Calculated properties

Q: What does PBEsol give for Ba₃SSe₂ in No. 15?
A: The mean Ba-site bond distance (CN = 6) is 3.239 Å.

Task: estimate the r2SCAN result for Sr₂BaPbS₄ in No. 10.
Answer: mean Ba-site bond distance (CN = 6) 3.126 Å

Q: What does HSE06 give for Ba2SiS4 in P21/m?
A: The mean Ba-site bond distance (CN = 6) is 3.244 Å.

Q: What does r2SCAN give for Sr₂BaPbTe₄ in No. 10?
A: The mean Ba-site bond distance (CN = 6) is 3.444 Å.

Task: estimate the r2SCAN+rVV10 result for BaGe₂Br₆ in No. 12.
Answer: mean Ba-site bond distance (CN = 6) 3.180 Å